Computed values

nickel solute at the Σ9 (221)[1-10] coincidence-site-lattice symmetric tilt boundary in bcc molybdenum, solute coverage of one atom per 0.89 nm² by r²SCAN (remark: not checked against measurements) → surface segregation energy from a substitutional site in bulk Mo, solute at its most stable site on either fracture surface (negative if bound) -1.48 eV